DFT results

At the transition-state theory on optB88-vdW//r2SCAN+rVV10 level, the reaction MoO2Cl2 → MoO2Cl* + Cl* at a full inhibitor layer of pivalic acid (bound by tBuCOOH → C5H9O2* + ½ H2; 3.9 per nm²) on bare TiN(100) (1.78 nm² cell, gas at 10 Pa) (remark: not checked against measurements; a product has no bond to the surface, and might desorb; its electronic state is in doubt; the adsorbed precursor is ionized, so this holds only at about one per cell; the product can fall back, so it assumes a further step that takes 1 s; the reference layer relaxed to a lower form; with estimated vibrations) shows a common logarithm of the net per-site reaction rate in s⁻¹ at 250 °C, competition from other reactions ignored of -21.8, a common logarithm of the net per-site reaction rate in s⁻¹ at 400 °C, competition from other reactions ignored of -20.1 and a common logarithm of the net per-site reaction rate in s⁻¹ at 550 °C, competition from other reactions ignored of -19.0.
According to transition-state theory on rev-vdW-DF2//r2SCAN+rVV10, the reaction Hf(NMe2)4 → Hf(NMe2)3* + NMe2* (Hf(NMe2)4 = tetrakis(dimethylamido)hafnium) at a full inhibitor layer of acetic acid (bound by AcOH → C2H3O2* + ½ H2; 7.6 per nm²), less one molecule per cell, on clean (0001) surface of ruthenium (10 Pa gas pressure, 1.57 nm² cell) (remark: not checked against measurements; a surface atom is drawn up, over an unknown barrier; from a constrained structure, not a true saddle; the final products' energy is unknown; with estimated vibrations) has a common logarithm of the net per-site reaction rate in s⁻¹ at 150 °C, competition from other reactions ignored of -62.9, a common logarithm of the net per-site reaction rate in s⁻¹ at 250 °C, competition from other reactions ignored of -52.2 and a common logarithm of the net per-site reaction rate in s⁻¹ at 350 °C, competition from other reactions ignored of -44.8.
At the transition-state theory on ωB97M-V//r2SCAN+rVV10 level, the reaction O-H* + GaMe3 → O-GaMe2* + CH4 (GaMe3 = trimethylgallium) at a full inhibitor layer of (dimethylamino)trimethylsilane (bound by SiMe3(NMe2) + H* → SiC3H9* + C2H7N; 2.7 per nm²) on a-Al2O3 with a surface OH coverage of 7.2 per nm² (10 Pa gas pressure, 1.11 nm² cell) (remark: not checked against measurements; one patch of a glass that a learned potential made; the slab has a lower form; with estimated vibrations) shows a common logarithm of the net per-site reaction rate in s⁻¹ at 150 °C, competition from other reactions ignored of -6.4, a common logarithm of the net per-site reaction rate in s⁻¹ at 250 °C, competition from other reactions ignored of -5.6 and a common logarithm of the net per-site reaction rate in s⁻¹ at 350 °C, competition from other reactions ignored of -5.0.
According to transition-state theory on rev-vdW-DF2//r2SCAN+rVV10, the reaction N-H* + Ru(EtCp)2 → N-Ru(EtCp)* + EtCpH (Ru(EtCp)2 = bis(ethylcyclopentadienyl)ruthenium) at a full inhibitor layer of 2,2,6,6-tetramethyl-3,5-heptanedione (enol) (bound by Hthd + NH2* → C11H19O2* + NH3; 1.7 per nm²), less one molecule per cell, on amorphous Si3N4 surface with 4.3 NH2 nm⁻² and 4.3 NH nm⁻² (10 Pa gas pressure, 1.16 nm² cell) (remark: not checked against measurements; crowded by its periodic images; its edge-sharing tetrahedra may be unusually reactive; one patch of a glass that a learned potential made; the product can fall back, so it assumes a further step that takes 1 s; the reference layer relaxed to a lower form; the slab has a lower form; with estimated vibrations) has a common logarithm of the net per-site reaction rate in s⁻¹ at 150 °C, competition from other reactions ignored of -25.5, a common logarithm of the net per-site reaction rate in s⁻¹ at 250 °C, competition from other reactions ignored of -19.9 and a common logarithm of the net per-site reaction rate in s⁻¹ at 350 °C, competition from other reactions ignored of -16.1.
At the transition-state theory on rev-vdW-DF2//r2SCAN+rVV10 level, the reaction O-H* + Ti(NMe2)4 → O-Ti(NMe2)3* + HNMe2 (Ti(NMe2)4 = tetrakis(dimethylamido)titanium) at a full inhibitor layer of bis(dimethylamino)dimethylsilane (bound by SiMe2(NMe2)2 + H* → SiC4H12N* + C2H7N; 2.1 per nm²), less one molecule per cell, on a-SiO2 with a surface OH coverage of 4.1 per nm² (10 Pa gas pressure, 1.45 nm² cell) (remark: not checked against measurements; one patch of a glass that a learned potential made; the reference layer relaxed to a lower form; the slab has a lower form; with estimated vibrations) shows a common logarithm of the net per-site reaction rate in s⁻¹ at 150 °C, competition from other reactions ignored of 3.0, a common logarithm of the net per-site reaction rate in s⁻¹ at 250 °C, competition from other reactions ignored of 1.8 and a common logarithm of the net per-site reaction rate in s⁻¹ at 350 °C, competition from other reactions ignored of 1.1.
At the transition-state theory on optB88-vdW//r2SCAN+rVV10 level, the reaction O-H* + SiMe2(NMe2)2 → O-SiMe2(NMe2)* + HNMe2 (SiMe2(NMe2)2 = bis(dimethylamino)dimethylsilane) on a-HfO2 with a surface OH coverage of 6.7 per nm² (10 Pa gas pressure, 1.19 nm² cell) (remark: r2SCAN+rVV10 missed its lab check on sticking probabilities; one patch of a glass that a learned potential made; other bonds change too) shows a common logarithm of the net per-site reaction rate in s⁻¹ at 150 °C, competition from other reactions ignored of 1.4, a common logarithm of the net per-site reaction rate in s⁻¹ at 250 °C, competition from other reactions ignored of 0.2, a common logarithm of the net per-site reaction rate in s⁻¹ at 350 °C, competition from other reactions ignored of -0.6 and a common logarithm of the net per-site reaction rate in s⁻¹ at 450 °C, competition from other reactions ignored of -1.2.
At the transition-state theory on optB88-vdW//r2SCAN+rVV10 level, the reaction Hf(NO3)4 → HfN4O12* (with its ring open) at a full inhibitor layer of bis(dimethylamino)dimethylsilane (bound by SiMe2(NMe2)2 → SiC4H12N* + C2H6N*; 1.3 per nm²), less one molecule per cell, on clean (110) surface of tungsten (10 Pa gas pressure, 1.48 nm² cell) (remark: not checked against measurements; a product has no bond to the surface, and might desorb; an upper limit; other bonds change too; with estimated vibrations) shows a common logarithm of the net per-site reaction rate in s⁻¹ at 150 °C, competition from other reactions ignored of 4.1, a common logarithm of the net per-site reaction rate in s⁻¹ at 250 °C, competition from other reactions ignored of 4.0 and a common logarithm of the net per-site reaction rate in s⁻¹ at 350 °C, competition from other reactions ignored of 4.0.
At the transition-state theory on r2SCAN+rVV10 level, the reaction MoO2Cl2 → MoO2Cl* + Cl* at a full inhibitor layer of isopropanol (bound by iPrOH → C3H7O* + ½ H2; 3.9 per nm²), less one molecule per cell, on bare Mo(110) (1.54 nm² cell, gas at 10 Pa) (remark: not checked against measurements; an upper limit; with estimated vibrations) shows a common logarithm of the net per-site reaction rate in s⁻¹ at 250 °C, competition from other reactions ignored of 4.2, a common logarithm of the net per-site reaction rate in s⁻¹ at 400 °C, competition from other reactions ignored of 4.2 and a common logarithm of the net per-site reaction rate in s⁻¹ at 550 °C, competition from other reactions ignored of 4.1.
According to transition-state theory on rev-vdW-DF2//r2SCAN+rVV10, the reaction Si-H* + B2H6 → Si-B2H5* + H2 on (110)-oriented silicon terminated with one hydrogen per topmost surface atom (10 Pa gas pressure, 1.25 nm² cell) (remark: this method missed its lab check on sticking probabilities; a lower path may exist) has a common logarithm of the net per-site reaction rate in s⁻¹ at 150 °C, competition from other reactions ignored of -15.8, a common logarithm of the net per-site reaction rate in s⁻¹ at 250 °C, competition from other reactions ignored of -12.5, a common logarithm of the net per-site reaction rate in s⁻¹ at 350 °C, competition from other reactions ignored of -10.2 and a common logarithm of the net per-site reaction rate in s⁻¹ at 450 °C, competition from other reactions ignored of -8.5.
At the transition-state theory on r2SCAN+rVV10 level, the reaction Ti(NMe2)4 → Ti(NMe2)3* + NMe2* (Ti(NMe2)4 = tetrakis(dimethylamido)titanium) on clean (111) surface of copper (10 Pa gas pressure, 0.88 nm² cell) (remark: this method missed its lab check on sticking probabilities; crowded by its periodic images; the product can fall back, so it assumes a further step that takes 1 s) shows a common logarithm of the net per-site reaction rate in s⁻¹ at 150 °C, competition from other reactions ignored of -1.7, a common logarithm of the net per-site reaction rate in s⁻¹ at 250 °C, competition from other reactions ignored of -4.5, a common logarithm of the net per-site reaction rate in s⁻¹ at 350 °C, competition from other reactions ignored of -6.4 and a common logarithm of the net per-site reaction rate in s⁻¹ at 450 °C, competition from other reactions ignored of -7.9.